Simulation summary

Task: estimate the rev-vdW-DF2 result for SiI$_2$N(C(CH$_3$)(NCH(CH$_3$)$_2$))(CH(CH$_3$)$_2$)* on CoSi$_2$(111) (Si termination).
Answer: shortest bond from adsorbate N to surface Si 1.95 Å, shortest bond from adsorbate Si to surface Co 2.21 Å, shortest bond from adsorbate Si to surface Si 2.83 Å, longest C-C bond length within the adsorbate 1.54 Å, longest C-N bond length within the adsorbate 1.50 Å and N-Si bond length within the adsorbate 1.83 Å

Q: What does vdW-DF2 give for ZrCp(NMe2)3 adsorbed on bare NiSi(010), in the setting Pnma, whose b is the shortest axis (coverage 0.44 per nm², intact) (remark: the thin slab distorts; the surface is metastable, as it has a lower form)?
A: The shortest bond from adsorbate N to surface Si is 2.01 Å.

Q: What does rev-vdW-DF2 give for the Si-terminated MoSi$_2$(10$\bar{1}$1) slab (hexagonal bulk structure) with SiClN(CH$_3$)$_2$ adsorbed?
A: The shortest bond from adsorbate N to surface Si is 1.96 Å, the shortest bond from adsorbate Si to surface Mo is 2.59 Å, the shortest bond from adsorbate Si to surface Si is 2.62 Å, the C-N bond length within the adsorbate is 1.49 Å, the N-Si bond length within the adsorbate is 1.96 Å and the Si-Cl bond length within the adsorbate is 2.12 Å.